Computed values

formula  space group  theory  result
tetragonal Pt4Rh4Nb  I4/mmm  r2SCAN  per-atom electron population of the occupied Nb(4d) states 4.0; barycentre of the filled part of the Nb 4d band referenced to the Fermi energy -3.57 eV; per-atom electron population of the occupied Rh(4d) states 8.2; barycentre of the filled part of the Rh 4d band referenced to the Fermi energy -2.74 eV; per-atom electron population of the occupied Pt(5d) states 8.8; barycentre of the filled part of the Pt 5d band referenced to the Fermi energy -3.91 eV
tetragonal IrCrV2N  P4/mmm  r2SCAN  per-atom electron population of the occupied V(3d) states 3.7; barycentre of the filled part of the V 3d band referenced to the Fermi energy -2.43 eV; per-atom electron population of the occupied Cr(3d) states 4.9; barycentre of the filled part of the Cr 3d band referenced to the Fermi energy -2.50 eV; per-atom electron population of the occupied Ir(5d) states 8.0; barycentre of the filled part of the Ir 5d band referenced to the Fermi energy -3.15 eV